Calculated properties

| Compound | System | Method | Remark | Screening component of the substrate-referenced oxygen 1s binding-energy shift [eV] |
|---|---|---|---|---|
| hydroxylated (0001) slab of wurtzite ZnO (bridging OH: 5.6 nm⁻²) | surface O atom (bonded to H and Zn, and to Si of the adsorbate; donating an H bond to O; 0.7 Å above the adsorbate-free surface's top heavy atom) beside intact adsorbed SiH4, coverage 0.92 × 10¹⁴ cm⁻² | r2SCAN ΔSCF on r2SCAN+rVV10 geometries | its lab check passed, but had no case like this; the slab has an unscreened polarization field; at best metastable, as a reacted form is lower; a bond of the surface opens | 1.15 |